the aqueous equilibrium [Ag(H2O)5]⁺ + C3H2O4²⁻ ⇌ [Ag(C3H2O4)(H2O)2]⁻ + 3 H2O, ligand, in any protonation state: malonate by DLPNO-CCSD(T)/CBS//B3LYP-D4 plus ωB97M-V/SMD solvation with no outer waters (remark: the same calculation in ωB97M-V/SMD missed its lab check; the method's mean absolute error on like measurements is 9.5 log units; a structure keeps a stray imaginary mode) -> log10 of the binding constant at 25 °C 8.5